{"compound": "monoclinic La6NS2Se3", "space_group": "C2/m, No. 12", "system": "(010) surface plane, 12.3 Å film", "method": "r2SCAN+D4+SOC", "remark": "doubtful: it includes the strain energy of another functional's geometry", "surface energy [J/m2]": 1.03}